Simulation summary

According to r2SCAN meta-GGA, W substituting for Co in an off-center position in cobalt disilicide in Fm$\bar{3}$m has a relaxation volume V$_{rel}$ calculated with a supercell of 192 lattice sites of 10.3 Å^3, a distance from the point-defect atom to the closest silicon atom of 2.41 Å, an off-center displacement of the W defect atom of 0.71 Å and a Bader charge on the W point-defect atom of -0.15 e. At the r²SCAN+rVV10 on rescaled rev-vdW-DF2 geometries level, a layer of atomic H on the Si-terminated NiSi2(111) surface (9.8 H atoms/nm²) (remark: the same calculation in rev-vdW-DF2 missed its lab check on pure metals) shows a mean adsorption energy per H atom (H taken from gaseous ½ H2, negative if exothermic) of -0.29 eV. At the r²SCAN+rVV10 level, a single ruthenium atom on the (100) face of copper (remark: this method missed its lab check on metal adatoms) shows an atomic adsorption energy with respect to the isolated atom (negative means binding) of -3.853 eV. At the r²SCAN-D4//ωB97X-D3(BJ) level, the homogeneous gas-phase conversion of TaCl$_5$ to Ta(N(CH$_3$)$_2$)Cl$_4$ by ligand exchange with Al(N(CH$_3$)$_2$)3 releasing Al(N(CH$_3$)$_2$)2Cl (remark: not checked against measurements; a lower saddle may exist) shows an enthalpy of the singlet transition state for step 2 of 2 relative to the separated reactants at 298 K of -64.1 kJ mol⁻¹. According to transition-state theory on RPBE//r²SCAN+rVV10, the reaction O-Hf(MeCp)2(OMe)* + H2O → O-Hf(MeCp)(OH)(OMe)* + MeCpH (co-reactant's ligand exchange; following O-H* + Hf(MeCp)2Me(OMe) → O-Hf(MeCp)2(OMe)* + CH4; the grafted Hf is bonded to one O of the surface) on α-cristobalite SiO2(101) with 4.9 single silanols per nm² (1.63 nm² cell) (remark: r2SCAN+rVV10 missed its lab check on barriers; a higher saddle may lie on the way) has a log10 of the reaction rate per free site in s⁻¹ from the gas at 1 Torr and 100 °C of -6.4, a log10 of the reaction rate per free site in s⁻¹ from the gas at 1 Torr and 200 °C of -4.6, a log10 of the reaction rate per free site in s⁻¹ from the gas at 1 Torr and 300 °C of -3.4, a log10 of the reaction rate per free site in s⁻¹ from the gas at 1 Torr and 400 °C of -2.5, a common logarithm of the rate constant in s⁻¹ for the adsorbed reactant to cross the barrier at 100 °C of 0.6 and a common logarithm of the rate constant in s⁻¹ for the adsorbed reactant to cross the barrier at 200 °C of 3.2. According to RPBE, Li on Al's site in θ-CuAl2 in I4/mcm (remark: not checked against measurements) has a lowest principal elastic dipole moment (positive sign: defect expands the lattice) of -1.1 eV, an intermediate principal elastic dipole component (sign convention: positive = expansive) of -0.2 eV and a maximum eigenvalue of the elastic dipole tensor P$_{ij}$ (positive = expansive) of 1.4 eV. At the DFT (PBEsol) level, Be-doped rock-salt MgO (8 Be replacing Mg in 16 formula units) (1 SQS cell, unstressed, sp. gr. P1, a$_{pc}$ ≤ b$_{pc}$ ≤ c$_{pc}$, monodomain, 0 K, const. strain) (remark: not checked against measurements; the rock-salt cell is probably only metastable; r2SCAN+rVV10 misses the rise in permittivity seen in real (Be,Mg)O films) shows a secant permittivity along b between ±1 MV/cm of 17.9, an electric-field-induced polarisation at 1 MV/cm along the stiffer of +b and −b of 1.36 μC/cm², an ESD at 1 MV/cm along b (stiffer bias polarity) of 0.66 J/cm³, a field-induced polarization at 1 MV/cm along b in the softer sense of 1.63 μC/cm² and an energy storage density at 1 MV/cm along b, in the softer direction of 0.85 J/cm³. According to HSE06 hybrid DFT, substitutional Zr at the N site in a freestanding β-ZrNCl monolayer (remark: depends on the cell's size; the carrier is lower when delocalised; the same atoms are lower as another defect; such values missed their lab check) has an acceptor ionization energy (0/-) of 3.37 eV, a (0/-) charge transition level below the CBM of -0.48 eV and a vacuum-referenced (0/-1) charge transition level of -4.06 eV. According to HSE06 hybrid DFT, Al substituting for Zr in hafnium zirconate in Pc (polar orthorhombic phase, Hf and Zr in alternate (001) planes, charge +1, spin 1, about C1 symmetry, nucleus: Al with 6 O at 1.90 to 2.03 Å, part of the defect, 1.95 Å from the atom with the most spin) (remark: a lower, rearranged state exists; the isotropic part lacks core polarization) has a ²⁷Al Fermi contact coupling A$_{iso}$ of -20.5 MHz and a b(²⁷Al) = (A$_∥$ − A$_{iso}$)/2 of -0.46 MHz. At the HSE06 on r²SCAN geometries level, F-43m InAs with [Zn_In] = 1.1×10²¹ cm⁻³ (6.25% of In sites) (neutral dopants in a periodic supercell, lattice constants fixed at the undoped r2SCAN+rVV10 values, without SOC) (remark: not checked against measurements) shows a number of valence-band holes per acceptor of 1 and a computed band gap E$_g$ of the undoped host of 0.382 eV. According to PBE0-D3(BJ)//ωB97X-D3(BJ), the gas-phase electron-impact dissociative ionization B(SiH$_3$)$_2$ + e⁻ → SiH$_3$⁺ + B(SiH$_3$) + 2e⁻ (remark: not checked against measurements; a structure keeps a stray imaginary mode) has a thermodynamic threshold (T = 0 K) of 11.75 eV. At the HSE06 hybrid DFT level, a vacancy on the Zn sublattice paired with Li substituting for Zn in zinc monoxide (lowest-energy structure taken separately for each charge) (remark: the pair may not be bound; not checked against measurements) shows a lowest principal value of the elastic dipole tensor for q = -3, E$_F$ = E$_{VBM}$ (positive = expansive) of 0.7 eV, a middle principal elastic dipole moment at charge -3, Fermi level at VBM (sign convention: positive expands the crystal) of 1.6 eV and a largest principal elastic dipole component, q = -3, Fermi level referenced to and set at the VBM (positive sign for lattice dilation) of 2.0 eV. According to r²SCAN-D4//ωB97X-D3(BJ), the gas-phase dissociative ionization e⁻ + Ta(iPr)F4 → Ta(iPr)F3⁺ (rearranged) + F + 2 e⁻ (remark: not checked against measurements) has a thermodynamic threshold (T = 0 K) of 12.73 eV. At the r²SCAN+rVV10 level, In/V co-substituted rutile TiO$_2$ (1 In and 1 V per 8 f.u., each replacing one Ti) (lowest-energy configuration found, relaxed to zero stress, space group P1, parent rutile axes with a ≤ b) (remark: not checked against measurements; undoped rutile TiO2 comes out much too soft; includes local shifts around the defects) shows an avg. Ti polar shift ∥ a of 0.009 Å, an average Ti polar off-centering along b of 0.039 Å and a mean Ti polar displacement ⟨u$_c$⟩ of 0.017 Å. At the HSE06 ΔSCF on r²SCAN geometries level, a Ga atom (with a share of the trapped electrons; neighbours O at 1.80 and 1.89 Å; nearest metal Ga at 2.46 Å; 3.21 Å from the defect) at interstitial H (charge -1; as a hydroxyl; nearest metals Zn at 2.4 Å, Ga at 2.5 Å, In at 2.5 Å, In at 2.8 Å and Ga at 3.2 Å) in reduced-density amorphous InGaZnO$_4$ (ρ = 5.53 g cm⁻³) (remark: not checked against measurements; a learned potential made the glass; metals trap two of the electrons, and in HSE06 such forms are almost never as stable as charge +1; includes a lasting rearrangement of the glass; without the cell's charged background, about 0.2 eV higher per unit of positive charge) shows a Ga 2p core-level binding energy shift relative to the Ga average in the defect-free film of 0.05 eV. According to HSE06 hybrid DFT, Sn on Zn's site with added H near the interface of amorphous Al2O3 on amorphous InGaZn4O7 (2.3 Å into the amorphous InGaZn4O7 from interface 1) (remark: one site in one model; shallow levels aren't counted) has a Fermi-level-independent charge state in the band gap of amorphous InGaZn$_4$O$_7$ of 3 e. According to B3LYP-D4/C-PCM, the transition state in the aqueous oxidation of the Ge-H bond of Ge(GeH3)2(SiH3)-H (a cluster model of SiGe) by peracetic acid (3 further explicit waters, etchant at 1 mol/L, one-step oxidation; at this point: Ge-O forms, H-O forms, Ge-H breaks and O-O breaks) has a Ge–H distance to the leaving group of 1.636 Å, an imag. freq. (abs. value) of 793 cm⁻¹, a length of the forming Ge–O bond of 2.991 Å and an angle between the incoming and leaving groups at the reaction center of 11 deg. According to r²SCAN-D4//ωB97X-D3(BJ), the Cl⁻ + MoH$_2$Cl$_2$⁺ (rearranged) ion-pair channel of gas-phase MoH$_2$Cl$_3$ under electron impact (remark: not checked against measurements; a ground state's spin is unsure) has a thermodynamic threshold (T = 0 K) of 8.59 eV. At the ωB97M-V//ωB97X-D3(BJ) level, the gas-phase dissociative ionization e⁻ + Cr(CO)3 → Cr(CO)2⁺ + CO + 2 e⁻ (remark: not checked against measurements; a ground state's spin is unsure) shows a thermodynamic threshold (T = 0 K) of 6.43 eV. According to r²SCAN+rVV10, wurtzite Al$_{0.67}$Sc$_{0.33}$N:Si with 18.8% cation-site substitution and 6.25% of cation sites vacant for charge compensation (σ = 0, monodomain, single SQS configuration, Al$_{20}$Sc$_{16}$Si$_9$N$_{48}$) (remark: this method missed its lab check) has a 33 component of the piezoelectric strain tensor d of 22.7 pm/V, a 31 component of the piezoelectric strain tensor d of -7.7 pm/V, a 15 component of the piezoelectric strain tensor d of -1.9 pm/V and a film piezoelectric modulus d33,f under substrate clamping, along c of 13.25 pm/V. At the HSE06 hybrid DFT level, interstitial H in amorphous Ga-Zn-O with an Ga/Zn atomic ratio of 1/1 (9-site average, hydroxyl O surrounded by 1 Ga and 2 Zn) (remark: a learned potential made the glass; not checked against measurements) shows a lowest single-hop barrier, charge +1, proton hopping to another O of 0.70 eV. At the DFT-LDA level, antiparallel bilayer PtSe$_2$ with AbC AcB stacking (ε$_{xx}$ = ε$_{yy}$ = -2%, atomic planes listed from the bottom, A/B/C for anions and a/b/c for cations) (remark: not checked against measurements) shows an absolute VBM position (referenced to the vacuum above) of -5.115 eV and a vacuum-aligned CBM (top-side vacuum reference) of -4.654 eV. According to HSE06 on r²SCAN geometries, an O atom (bonded to 2 In, 1 Ga and 1 Zn at 1.88 to 2.31 Å) in amorphous InGaZnO_x (In/Ga/Zn molar ratio 3/1/2) (quenched structure 3, no defects) (remark: such values missed their lab check; a learned potential made the glass) has a ¹⁷O quadrupole coupling constant (C_Q) of 3.24 MHz. According to optB88-vdW//rev-vdW-DF2, the CH$_3$Cl adsorbate on Ir(111) (remark: the same calculation in rev-vdW-DF2 missed its lab check on binding energies) has a harmonic Gibbs free energy of adsorption at 10 Pa and 200 °C of 0.52 eV, a harmonic Gibbs free energy of adsorption at 10 Pa and 300 °C of 0.74 eV and a harmonic Gibbs free energy of adsorption at 10 Pa and 400 °C of 0.96 eV.